First-principles data

Compound; Symmetry; Case; Method; Remark; Result
bilayer of HfSSe (S-Hf-Se from the bottom) on HfS2 in AbC AcB stacking; -; anion positions in capital letters, lowest plane first, strained to remove the lattice mismatch; HSE06 on r²SCAN+rVV10 geometries; not checked against measurements; theoretical band gap 1.4 eV
amorphous ZnSnO3; -; reaction Zn-O + H2 → Zn-H + H-O of one molecule with one Zn-O bond, at one 1.88 Å bond picked for a low product, with the attacked Zn bonded to 4 O, and the leaving O to 3 Zn at angles of 97° and 101° to the bond; r²SCAN+rVV10; "this method missed its lab check on reaction energies; a learned potential made the glass; other bonds change too; the search is unsure in glasses with a metal; reducing the cations instead may be far more favourable; the molecule falls apart with no barrier"; energy change on reaction, starting from the free gas and the gas-free glass (negative when favoured) 0.21 eV
amorphous 3:2:1 indium-gallium-zinc oxide; -; "Ga atom (bonded to 4 O; 3.17 Å from the defect) at interstitial H (charge -1; as H on metal; nearest metals In at 1.8 Å, In at 1.9 Å, Zn at 3.0 Å, In at 3.2 Å and Ga at 3.2 Å)"; HSE06 on r²SCAN geometries; "such values missed their lab check; a learned potential made the glass; usually not the lowest form at this charge; includes a lasting rearrangement of the glass"; C_Q(⁷¹Ga) -16.8 MHz
gaseous Pt(CO)2(thf); -; name: dicarbonyl(tetrahydrofuran)platinum; ωB97X-D3(BJ); -; zero point energy (ZPE) 3.677 eV
gas-phase reaction SiH2I2 + CH3SH → SiHI2SCH3 + H2; -; -; transition-state theory with Eckart tunneling on CCSD(T)//ωB97X-D3(BJ); "the same calculation in ωB97M-V missed its lab check on rates; its basis overbinds saddles with such heavy atoms, so the barrier is probably too low"; "log₁₀ of the second-order rate constant (cm³ molecule⁻¹ s⁻¹) in the infinite-pressure limit at 100 °C -38.6; log₁₀ of the second-order rate constant (cm³ molecule⁻¹ s⁻¹) in the infinite-pressure limit at 200 °C -33.7; log₁₀ of the second-order rate constant (cm³ molecule⁻¹ s⁻¹) in the infinite-pressure limit at 300 °C -30.4; log₁₀ of the second-order rate constant (cm³ molecule⁻¹ s⁻¹) in the infinite-pressure limit at 400 °C -28.0"
OH⁻-induced Si-O bond cleavage of the Si(CH2OH)(OH)2-OSiH3 cluster (low-k film or silane monolayer model) in aqueous solution; -; 1 M etchant, 3 more waters treated explicitly, associative channel; ωB97M-V/C-PCM//B3LYP-D4; "this method missed its lab check; the change with temperature is unreliable"; log₁₀(k_TST/s⁻¹) per bond (80 °C, [etchant] = 1 M) 5.7
the reaction HCOOH* → HCO* + OH* on Ru(0001) precovered with 3.1 Me-amd per nm²; -; 1.59 nm² cell, Me-amd: N,N'-dimethylacetamidinate; optB88-vdW//rev-vdW-DF2; "the same calculation in rev-vdW-DF2 missed its lab check on clean surfaces' barriers; an adsorbed state may be short-lived"; reverse E_a relative to isolated adsorbed products 0.98 eV
WS2; -; primary knock-on sulfur atom, 2H polytype (3 W neighbours), 150-atom box at 0 K on the r2SCAN+rVV10 lattice, knock-on velocity parallel to [-0.18 -0.82 1 0.12], 50° from head-on at a bonded neighbour, clearing the W atom 3.9 Å ahead by 0.8 Å; r²SCAN molecular dynamics; -; "largest single-atom E_kin excluding the struck atom, following a recoil of 6.91 eV 0.8 eV; largest single-atom E_kin excluding the struck atom, following a recoil of 9.95 eV 1.2 eV; largest single-atom E_kin excluding the struck atom, following a recoil of 10.9 eV 1.2 eV; largest single-atom E_kin excluding the struck atom, following a recoil of 11.9 eV 1.0 eV"
Si; Fd-3m, no. 227; Ga interstitial at the Lomer dislocation, Burgers vector 1/2⟨110⟩, line along ⟨110⟩, glide plane (001), core structure: 5/7 ring, one defect per 15.4 Å of line; r2SCAN; "this method missed its lab check; the crystal between the cell's cores is strongly sheared"; binding energy to the dislocation in charge state +1 (positive = attractive) 1.37 eV
beta-Ga2O3; C2/m, no. 12; N atom occupying an O lattice site complexed with a Ga monovacancy, Ga site with 4 O neighbours at a mean 1.84 Å and O site with 3 Ga neighbours at a mean 1.87 Å, magnetic moment 1 μ_B at q = -1 and 0 μ_B at q = -2, metastable configuration at q = -2; DD-r²SCAN; "one charge is never the lowest (negative U); the host also self-traps holes; such barriers missed their lab check, and real ones can be far lower"; nonradiative hole capture barrier in the Marcus approximation, charge state -2 before capture 1.19 eV
the gas-phase oxidative addition Co(CO)3 + CH3OH → CoH(CH3O)(CO)3; -; -; PBE0-D3(BJ)//ωB97X-D3(BJ); "the same calculation in ωB97M-V missed its lab check on transition metals' reaction enthalpies; the path may end in a higher isomer of the product"; ΔH of reaction at 298 K 42.8 kJ/mol
diffusion of the pair of substitutional Ti and a vacancy on Si sites along the (112)[1-10] symmetric tilt grain boundary in C11b WSi2; -; -; PBEsol; not checked against measurements; segregation energy relative to the same defect in bulk WSi2 (negative = favourable) -2.15 eV
clean rutile SnO2(110); -; ordered monolayer of the phosphonic acid C12H27O3P (R-PO(OH)2 → RPO3H* + H*, R = dodecyl, H* on a surface anion); optB88-vdW on rev-vdW-DF2 geometries; "not checked against measurements; sensitive to the slab's thickness; a small difference, which magnifies errors; at one density or more, not every molecule is bonded to the surface; at one density or more, a proton has passed between the heads, so the equation gives their average form"; ΔE per added molecule (3.11 → 4.66 molecules/nm², ΔE < 0 favorable) -2.6 eV
α-cristobalite SiO2(101) surface with 4.9 single silanol groups/nm²; -; "reaction O-La(C5H5)2* + H2O → O-La(C5H5)(OH)* + CpH (co-reactant's ligand exchange; following O-H* + LaCp3 → O-La(C5H5)2* + CpH; the grafted La is bonded to two O and two OH of the surface), A_cell = 1.63 nm²"; HSE06-D3(BJ)//r²SCAN+rVV10; not checked against measurements; "pre-reaction adsorption energy (negative = energetically favorable) -0.80 eV; reaction energy from separated reactants to separated products 0.31 eV; ΔE (separated reactants → adsorbed products, before desorption) -0.15 eV; ΔE for desorption of the volatile product 0.46 eV"
Ru_Si substitutional defect at the coincidence-site interface of tetragonal-phase WSi2(110) and Ti-terminated TiN(111); -; Γ = 1/0.71 atoms/nm², 4:9 interface supercell, twisted by 0.2°, TiN lattice strained 1.2% and 0.4%; PBEsol; "not checked against measurements; an idealized interface, with no sites tried inside the TiN"; minimum segregation energy over all sites, relative to a substitutional site in bulk WSi2 (negative if bound) -2.38 eV
bare monoclinic HfO2(-111); -; intact adsorbed acetone, coverage 0.76 per nm²; r²SCAN on r²SCAN+rVV10 geometries; a bond of the surface opens; vacuum level (VL) shift due to the adsorbate, referenced to the adsorbate-free surface -0.21 eV
a-InGaZnO4 obtained at a quenching rate of 270 K ps⁻¹; -; "In atom (with a share of the trapped electrons; neighbours O at 2.14, 2.24, 2.25 and 2.29 Å; nearest metal Ga at 2.77 Å; 2.11 Å from the defect) at an O vacancy holding one H (charge -1; as H on metal; the missing O was bonded to 1 In, 1 Ga and 2 Zn; nearest metals Ga at 1.7 Å, Zn at 1.9 Å, In at 2.1 Å, Zn at 2.2 Å and Zn at 3.4 Å)"; HSE06 on r²SCAN geometries; "such values missed their lab check, which had only other elements; a learned potential made the glass; metals trap two of the electrons, and in HSE06 such forms are almost never as stable as charge +1"; "¹¹⁵In quadrupolar coupling constant C_Q 239 MHz; EFG tensor asymmetry 0.66"
the gas-phase dissociative electron attachment e⁻ + ScH(NMe2)2 → ScH(NMe2)⁻ + NMe2; -; -; r²SCAN-D4//ωB97X-D3(BJ); not checked against measurements; thermodynamic energy threshold E_thr at 0 K 3.02 eV
the reaction Ru(tmm)(CO)3* → Ru(tmm)(CO)2* + CO* on Al-terminated RuAl(100) precovered with 5.0 C2H5 per nm²; -; 1.61 nm² cell, tmm: trimethylenemethane; r²SCAN+rVV10//rev-vdW-DF2; "the same calculation in rev-vdW-DF2 missed its lab check on clean surfaces' barriers; DFT didn't follow the whole path"; "forward barrier E_a,fwd, referenced to the adsorbed reactant 2.04 eV; E_TS relative to the gas-phase reactant 1.63 eV"
wurtzite ZnO; P63mc, no. 186; N atom occupying an O lattice site complexed with a N atom occupying an O lattice site, charge -1, Cs symmetry, atom: the defect's N with the longer distance to its nearest Zn, with 4 Zn as neighbours; r2SCAN; -; "Einstein frequency along the stiffest axis (all other atoms fixed) 567 1/cm; Einstein wavenumber along the intermediate principal axis (all other atoms fixed) 545 1/cm; Einstein-oscillator wavenumber ν̃_E for one atom vibrating along its axis of smallest force constant in an otherwise rigid lattice 522 1/cm"
near-interface oxygen vacancy in a-HfO2/a-Al2O3; -; z = 0.9 Å into amorphous Al2O3, with z = 0 at interface 1; HSE06; "one site in one model; shallow levels aren't counted; a lower structure may be missing"; "equilibrium charge state for E_F = E_VBM of a-HfO2 2 e; stable charge state with the Fermi level at the conduction band minimum of a-HfO2 0.00 e"
HfSi2; Cmcm, no. 63; C49 structure with c < a < b, shearing of (010) planes toward [100], other stresses fully relaxed; RPBE; -; "τ_true at shear strain γ = 20.2% 13.9 GPa; τ_true at shear strain γ = 21% 13.9 GPa; τ_true at shear strain γ = 22.8% 13.4 GPa"
the aqueous half-reaction [Ni(HO2)(H2O2)(O2)(H2O)3] + e⁻ ⇌ [Ni(HO2)3(H2O)3]⁻; -; ligand, in any protonation state: peroxide; r²SCAN-D4/SMD//B3LYP-D4 with 12 explicit outer waters; "the method's mean absolute error on like measurements is 0.30 V; a ligand is largely a radical, so the oxidation state is only formal"; standard electrode potential vs SHE 0.54 V
HCOOH on pristine cubic (bixbyite) In2O3(111); -; molecular adsorption, coverage 0.56 nm⁻²; ωB97M-V//r²SCAN+rVV10; "at best metastable, as a reacted form is lower in r2SCAN+rVV10; a bond of the surface opens"; adsorption energy E_ads (negative = exothermic) -1.21 eV